DFT results

- InGaZnO₄ (amorphous, quench rate = 270 K/ps), O atom (bonded to 1 In, 1 Ga and 1 Zn at 1.83 to 2.11 Å), undefected host, quenched structure no. 1: r2SCAN with semicore states (remark: such values missed their lab check; a learned potential made the glass) C_Q(¹⁷O) 5.12 MHz
- In-Ga-Zn oxide (amorphous, 1:1:4 metal atomic ratio), O atom (bonded to 1 Ga and 3 Zn; 2.81 Å from the defect) at interstitial H (charge -1; as H on metal; nearest metals Ga at 1.5 Å, Ga at 2.3 Å, Zn at 2.5 Å, Zn at 3.0 Å and Ga at 3.1 Å): HSE06 on r2SCAN geometries (remark: such values missed their lab check; a learned potential made the glass; usually not the lowest form at this charge) C_Q(¹⁷O) -2.40 MHz